With r²SCAN, we obtain for rhombohedral ZrTa(PO4)3 (space group R3c) a refractive index n_⊥ for polarisation normal to c of 1.735 and a refractive index for light polarized along the c axis of 1.703.
Calculations on triclinic Cr5(PO4)4 (space group P-1) with r²SCAN+U and HSE06 yield an ion-clamped dielectric constant of 3.11, an ionic contribution to the dielectric constant of 4.29, an index of refraction of 1.76, a Δn of 0.048, a reflectance R (hν < E_g) of 0.076 and an electronic polarizability α_e of 29.5 Å³ per formula unit.